Computed values

Within r²SCAN, a Bi atom occupying a Te lattice site in CuYCaSTe2 [Cmcm] (1/12 substitution) is found to have an a-axis lattice constant of 4.128 angstrom, a lattice parameter b of 14.03 angstrom, a length of lattice vector c of 10.46 angstrom, an avg. dopant–NN distance of 2.712 angstrom and a relative change in mean atomic volume of 0.005 %.
The (11-20) facet of Pd3Co [R-3m] (thickness t = 4.0 Å) was studied in SevenNet-0 (machine-learned potential), where its γ_surf equals 1.70 J m⁻².
Within GGA-PBEsol, NiAl5 [P4/mmm] is found to have a bulk elastic modulus of 99 GPa.
Within rVV10, an Au atom occupying a Sb lattice site in SnSb2Te4 [R-3m] (1/8 substitution) is found to have a substitutional energy of 0.78 eV.